Computed values

Sb substituting for S (next to 2 Cd and 2 Hg) in Cd3HgS2Se2 (space group Pmm2) (1 in 8) was studied in DFT (r2SCAN), where its substitutional energy equals 2.02 eV.
Within DFT (PBEsol), Sc3AlInN5 (space group #8) is found to have an effective mass of electrons of 0.50 m_0.
Within PBE+D3, a (100)-oriented surface of LaCuSb2 (space group #129) (6.6 Å film) is found to have a surface energy of 1.12 J/m^2.
In experiments on CdS (P63mc), a = 4.13, c = 6.69 Å (wurtzite) and the density is 4.82 g/cm³ (hexagonal, 298 K). wurtzite CdS (space group P63mc) was studied in DFT (PBE), where its a-axis lattice constant equals 4.188 Å, its c-axis length equals 6.817 Å, its volumetric mass density equals 4.632 g/cm3, its ⟨d_NN⟩ equals 2.561 Å and its minimum nearest-neighbour distance equals 2.561 Å.
Within DFT (LDA), HfGeSi4N8 (space group #6) (remark: doubtful: it includes the strain energy of another functional's geometry) is found to have a formation energy of -1.26 eV atom⁻¹.
A neutral Li vacancy (site 3 of 4) in NaLiS2 (space group P3m1) (48-atom cell, from the pure elements) was studied in DFT (LDA) (remark: doubtful: it includes the strain energy of another functional's geometry), where its ΔE_f equals 2.47 eV.
Within RPBE, a (010)-oriented surface of PtNiGe2 (space group #31) (16.7 Å film) is found to have a density of electronic states g(E) within roughly 0.2 eV on either side of the Fermi level of 0.414 states/eV per atom.
Within DFT (PBEsol), the (100) surface of NaYBi (space group I4/mmm) (7.2 Å film) is found to have a ⟨d_NN⟩ of 3.138 Å, a film thickness (nucleus to nucleus) of 5.492 Å and a minimum nearest-neighbour distance of 3.079 Å.
CdMgAl4O8 (space group #216) was studied in SevenNet-0 (machine-learned potential), where its formation energy equals -2.72 eV atom⁻¹.
Within DFT (r2SCAN), Fe substituting for Pt (Fe(Pt)) in PtS (space group #131) (1 in 16) is found to have a net spin magnetisation per cell of 1.999 μB and a maximum local spin moment of 2.117 μB.
Within HSE06@PBE, a neutral O self-interstitial (O(i)) in monoclinic ZnWO4 (24-atom cell) is found to have a computed widest DOS gap near the Fermi level E_F of 4.292 eV and a computed HOMO-LUMO gap of 4.292 eV.
Within DFT (PBE), a (010)-oriented surface of CoNiCu (space group #44) (3.6 Å film) is found to have a spin polarization ratio near the Fermi energy of -75.79 % and a maximum local spin moment of 1.907 μB.